Calculated properties

At the LDA level, perovskite CaTiO3 with 6 Hf for Ti in 8 formula units (one quasi-random cell, stress-free, space group P1, pseudocubic axes a ≤ b ≤ c) (remark: the same calculation in r2SCAN+rVV10 missed its lab check; the cell is polar, so this may be a frozen ferroelectric's response) shows a soft-mode wavenumber along a of 89 cm^-1, a frequency of the b-polarised soft phonon of 185 cm^-1, a soft-mode frequency (E ∥ c) of 165 cm^-1, a fraction of the a-axis ionic permittivity due to the soft mode of 0.28, a b-axis soft-mode contribution normalized to the b-axis ionic dielectric constant of 0.20 and a fractional soft-mode contribution to ε_ion along c of 0.09.
According to ωB97M-V//ωB97X-D3(BJ), the gas-phase dissociative electron attachment e⁻ + SnCl2(NEtMe) → SnCl(NEtMe) + Cl⁻ (remark: not checked against measurements) has a 0 K thermochemical limit for the reaction of -1.33 eV.
According to scalar-relativistic r2SCAN, an isolated pair of neutral Si and Cs atoms (lowest electronic state found, the interaction energy over the bare nuclei's repulsion) (remark: not checked against measurements) has a screening function at an interatomic distance of 0.25 Å of 0.182, a screening function at an interatomic distance of 0.3 Å of 0.146, a screening function at an interatomic distance of 0.35 Å of 0.117, a screening function at an interatomic distance of 0.4 Å of 0.0936, a screening function at an interatomic distance of 0.45 Å of 0.0763 and a screening function at an interatomic distance of 0.5 Å of 0.0635.
At the CCSD(T)//ωB97X-D3(BJ) level, the GeO⁻ + Cl dissociation channel of electron attachment to an isolated GeOCl molecule (remark: not checked against measurements) shows a 0 K thermochemical limit for the reaction of 1.06 eV.
At the r2SCAN on r2SCAN+rVV10 geometries level, one H2 molecule in amorphous InGaZnO4 (at one cell's lowest site, centred 2.5 Å from the nearest atom of the undisturbed glass, closest contact H to O 2.20 Å) (remark: not checked against measurements; a learned potential made the glass; for the intact gas, which may also react with the glass) shows an E(host + dissolved gas) − E(host) − E(free gas) of 0.03 eV.
At the r2SCAN level, Al2O3 in R-3c (corundum structure, (0001)[2-1-10] shear, all other stress components relaxed) (remark: this method missed its lab check) shows an ideal shear strength (ISS) taken as the first peak in true stress of 19.2 GPa and a theoretical shear strength normalised by the shear modulus of 0.128.
According to TASK on r2SCAN geometries, SnO2 (tetragonal, P42/mnm) with 4.17% Nb occupancy of the Sn site (1.1×10²¹ cm⁻³) (periodic charge-neutral doping, pristine r2SCAN lattice constants, SOC not included) (remark: not checked against measurements; dopant states pin the Fermi level, so the carrier count is an estimate) has a mean energy of the second-lowest majority-spin Nb d level in the conduction band (above the valence band edge) of 4.58 eV, a bottom of the second-lowest majority-spin Nb d level in the conduction band (above the valence band edge) of 4.38 eV, a top of the second-lowest majority-spin Nb d level in the conduction band (above the valence band edge) of 4.70 eV, a filling of the second-lowest majority-spin Nb d level in the conduction band of 0.0 % and a share on Nb of the second-lowest majority-spin Nb d level in the conduction band of 72 %.
According to PBE0-D3(BJ), the gas-phase reaction Rh(Me-amd)3 + NH3 → Rh(NH2)(Me-amd)2 + HMe-amd (Me-amd: N,N'-dimethylacetamidinato) has an absolute wavenumber of the transition state's imaginary normal mode of 826 cm^-1, a N···H separation in the TS structure for the bond undergoing scission of 1.317 Å, a Rh···N separation in the TS structure for the bond undergoing scission of 3.190 Å, a r‡(N···H), forming of 1.225 Å and a r‡(Rh···N), forming of 2.046 Å.
According to r2SCAN + T-matrix and Boltzmann transport, As on Al's site in wurtzite AlN in P63mc (charge -2, As relaxed off the site, no free-carrier scattering, 1e20 defects/cm³) (remark: this method missed its lab check on dopants that give free carriers; the defect's scattering is probably a little low) has a phonon thermal conductivity normal to the c-axis at 300 K of 91.5 W/(m K) and a κ_L ∥ c at 300 K of 95.6 W/(m K).
At the PBE0-D3(BJ)//ωB97X-D3(BJ) level, the gas-phase dissociative ionization e⁻ + Ti(NCO)(OMe)3 → Ti(NCO)(OMe)2 + OCH3⁺ (rearranged) + 2 e⁻ (remark: not checked against measurements) shows a 0 K thermochemical limit for the reaction of 11.23 eV.
According to r2SCAN, the N_O defect in a-In-Zn-O (In/Zn = 5/1) (at the oxygen site whose three bonds to indium measured 2.06, 2.13 and 2.24 Å before defect formation) (remark: a learned potential made the glass; not checked against measurements, and a related check on crystals missed; a single hole may be bound too weakly; one site in one model; includes a lasting rearrangement of the glass; in a larger cell the conduction band may take its electrons) has an effective U of the defect of 0.11 eV.
At the transition-state theory on rev-vdW-DF2//r2SCAN+rVV10 level, the reaction O-H* + SiMe(NMe2)3 → O-SiMe(NMe2)2* + HNMe2 (SiMe(NMe2)3 = tris(dimethylamino)(methyl)silane) on amorphous HfO2 with 6.7 OH per 100 Å² of surface (1.19 nm² surface unit cell, gas-phase pressure of 10 Pa) (remark: this method missed its lab check on sticking probabilities; one patch of a glass that a learned potential made) shows an Arrhenius activation energy referenced to the adsorbed state at 250 °C of 1.13 eV, a log10 k_fwd (k_fwd in s⁻¹, adsorbed reactant) at 250 °C of 0.6, a log10 of the reverse rate constant in s⁻¹ at 250 °C of -3.9 and a log10 of the reactive sticking coefficient at 250 °C of -10.2.
According to ωB97M-V/SMD//B3LYP-D4, acid hydrolysis of the B–O bond in the B2O3 cluster model B(OH)2-OB(OH)2 by aqueous H3O⁺ (3 extra explicit H2O, [etchant] = 1 M, associative pathway) (remark: this method missed its lab check; the change with temperature is unreliable; probably too high, as the hydronium must stay beside the bond) has a free energy of activation ΔG_act (80 °C, max. rise from reactants or any prior minimum) of 73.6 kJ mol⁻¹, a per-bond log10 TST rate (rate in s⁻¹) for 1 M etchant at T = 80 °C of 2.0, a free energy of activation ΔG_act (160 °C, max. rise from reactants or any prior minimum) of 89.9 kJ mol⁻¹ and a per-bond log10 TST rate (rate in s⁻¹) for 1 M etchant at T = 160 °C of 2.1.
According to r2SCAN+rVV10, B-doped wurtzite Al0.67Sc0.33N with B on 16.7% of cation sites ((0001) film, +1% biaxial strain, one Al24Sc16B8N48 SQS) (remark: not checked against measurements) has a static dielectric tensor component ε_11 = ε_22 at constant strain (3 ∥ c) of 11.10 and a static dielectric constant along c at fixed strain of 17.23.
According to PBEsol, the band of the C-C stretch of CH bonded to two C and Hf (mixed with the bend of CH bonded to two C and Hf; the highest in wavenumber of 3 such; one mode per cell) at the reacting site after the step N-H* + Hf(MeCp)2Me(OMe) → N-Hf(MeCp)2(OMe)* + CH4 on β-Si3N4(0001) with surface densities of 6.0 nm⁻² for NH2 and 6.0 nm⁻² for NH (simulation cell of 1.5 nm²) (remark: such values missed their lab check in r2SCAN+rVV10; the product may have lower forms) has a harmonic normal-mode frequency of 1496 cm^-1.
At the vdW-DF2 level, HfCp(NMe2)3 adsorbed on W(110), with half a layer of O in threefold hollows (2×1) (coverage 0.88 per nm², reacted: split into HfC9H17N2 (on O and W) and C2H6N (on W), 1 Hf-N bond opened) (remark: not checked against measurements; the product may have another structure in this method; other products may be lower) shows a reactive adsorption energy relative to the gas-phase molecule (negative = exothermic) of -1.61 eV.
According to r2SCAN-D4//ωB97X-D3(BJ), the gas-phase dissociative electron attachment e⁻ + TiCl(OMe)3 → Ti(OMe)3⁻ + Cl (remark: not checked against measurements) has a 0 K thermochemical limit for the reaction of 4.61 eV.
At the ωB97M-V//ωB97X-D3(BJ) level, gaseous MoCpMe2 (name: (cyclopentadienyl)dimethylmolybdenum) (remark: a ground state's spin is unsure) shows an energy of the relaxed cation relative to the cation at the neutral geometry of -0.74 eV and a change in anion energy upon geometry optimization from the neutral structure of -0.05 eV.
At the ωB97M-V//ωB97X-D3(BJ) level, the formation of the TiCl⁺/Br⁻ ion pair in electron collisions with free TiClBr molecules (remark: not checked against measurements) shows a 0 K thermochemical limit for the reaction of 7.97 eV.
At the r2SCAN level, Cl at the Σ9 (111)/(-1-15)[1-10] asymmetric tilt grain boundary in fcc Cu (substituting on the most compressed Cu site, one solute atom per 1.00 nm²) (remark: this method missed its lab check) shows a segregation energy relative to a substitutional site in bulk Cu (negative = favorable segregation) of -0.18 eV.
According to r2SCAN+rVV10, monoclinic HfO2 (P21/c) alloyed with Si and Ti at 3.12% and 3.12% of the metal sites, respectively (stress-free, Hf30SiTiO64 SQS supercell, one configuration) (remark: not checked against measurements) has a shortest pseudocubic lattice parameter of 5.077 Å, a length of the middle pseudocubic axis of 5.136 Å and a largest of the three pseudocubic cell lengths of 5.287 Å.
According to ωB97M-V without VV10//ωB97X-D3(BJ), gaseous AlH3(NEtMe2) (name: (ethyldimethylamine)trihydridoaluminium (DMEAA)) has a permanent dipole moment of 5.30 D.
According to binary-encounter-Bethe (BEB) theory on Hartree-Fock orbitals with an ωB97M-V threshold, gaseous GaMe(OAc) (name: (acetato)(methyl)gallium) (remark: not checked against measurements) has a total EI cross section (8 eV) of 0.0571 Å², a total EI cross section (10 eV) of 0.348 Å², a total EI cross section (12 eV) of 0.645 Å², a total EI cross section (15 eV) of 1.40 Å², a total EI cross section (20 eV) of 3.79 Å² and a total EI cross section (30 eV) of 7.68 Å².
At the r2SCAN+rVV10 level, Y on W's site beside a vacancy of S in free-standing monolayer 2H-WS2 (remark: a lower bound, as the guest's own compounds aren't counted; not checked against measurements) shows an uncharged-defect formation energy (W-rich, μ_Y from bulk hcp Y) of 1.86 eV and an uncharged-defect formation energy (S-rich, μ_Y from bulk hcp Y) of 0.59 eV.
According to r2SCAN+rVV10 with HSE06 band edges, In on Ge's site in α-GeSe in Pnma (with the pure elements as reservoirs) (remark: not checked against measurements) has a defect formation energy at mid-gap of -0.39 eV and a thermodynamically stable charge state at E_F = E_VBM + E_g/2 of -1 e.
According to DD-PBE0 on r2SCAN geometries, an extra zinc atom in H-free silicon oxycarbide glass containing 9% C (ground-state site in each structural model, averaged over models) (remark: not checked against measurements; the glass is a bond-switching model) has a (2+/0) charge transition level above the VBM of 3.38 eV.
At the PBEsol level, the Zr_Mg defect in rock-salt MgO (net charge +2 e) shows a radial distance R of the 6 nearest O atoms from Zr of 2.09 Å and a Zr–O stretching force constant for the 6 nearest O neighbors of 6.6 eV/Å².
According to ωB97M-V/SMD//B3LYP-D4, the aqueous oxidation of the Si-H bond of Si(NH2)3-H (a cluster model of hydrogen-rich nitride or polysilazane) by H2O2 (3 further explicit waters, etchant at 1 mol/L, multistep oxidation) (remark: this method missed its lab check; probably overstates the barrier, as another protonated group would leave first) has a gas-phase ΔE_el part of the activation Gibbs energy at 25 °C of 79.4 kJ mol⁻¹, a contribution of implicit solvation to the free energy of activation at 25 °C of -18.7 kJ mol⁻¹, a ΔZPVE term in ΔG‡ (25 °C) of 0.5 kJ mol⁻¹, a ΔH_therm contribution to ΔG‡(25 °C) of -4.0 kJ mol⁻¹ and a ΔG‡ − ΔH‡ at 25 °C (entropic term, −TΔS‡) of 8.6 kJ mol⁻¹.
At the HSE06 ΔSCF on r2SCAN+rVV10 geometries level, a Hf atom (bonded to 4 I, and to O of the surface) of intact adsorbed HfI4 on α-quartz SiO2(0001) with 9.7 geminal silanols per nm² (coverage 0.70 per nm²) (remark: not checked against measurements; less sure for a transition metal in a compound) shows a ΔBE(Hf 4f7/2) vs. gas-phase HfI4 (reference Hf bonded to 4 I) of -0.68 eV.
According to r2SCAN, an Mo atom occupying an Ir site in amorphous Ir45Ta55 (mean of the per-site values) (remark: not checked against measurements; a learned potential made the glass; some hops end in hardly any well; only 2 sites gave a value; sites were chosen for an easy hop of the host's atom) has a vacancy-mediated migration barrier into an adjacent Ir vacancy of 0.71 eV.
According to HSE06, the Hg_Ga defect in wurtzite GaN (chemical potentials referenced to the elemental phases) (remark: not checked against measurements) has a defect formation energy at mid-gap of 4.93 eV, a thermodynamically stable charge state at E_F = E_VBM + E_g/2 of -1 e, a formation energy at the VBM for charge state +1 of 5.65 eV, a formation energy at the VBM for charge state 0 of 5.84 eV and a formation energy at the VBM for charge state -1 of 6.53 eV.
At the rev-vdW-DF2//r2SCAN+rVV10 level, the reaction AsH3(g) → AsH2* + H* (dissociative adsorption) at the two atoms of one dimer (bare Ge and bare Ge) on Si0.75Ge0.25 (001) 2x1, clean, fully strained to Si, in-plane strain −1.0% (surface supercell of 2.36 nm²) (remark: not checked against measurements; one random arrangement of the alloy) shows a reaction energy from separated reactants to product of -1.47 eV.